gaseous BiI2, name: bismuth diiodide by ωB97X-D3(BJ) -> Bi–I distance (center to ligand) 2.723 Å, θ_I-Bi-I 99 deg
gaseous BiI, name: bismuth monoiodide by ωB97X-D3(BJ) -> bismuth–iodine distance 2.715 Å